Calculated properties

According to PET-MAD-S 1.6 (machine-learned potential), a 2D form of Al3 In1 S3 Sc2 Te6 (remark: doubtful: the cell and its end members may not have kept one structure) has an energy of mixing from InAlSTe2 and ScAlSTe2 as such sheets of 7.359 meV/atom.